Q: What does PET-OMat-S+D3(BJ) (machine-learned potential) give for an isolated sheet of InTeI (space group P2₁/c) (1 layer)?
A: The cleavage energy is 0.26 J/m².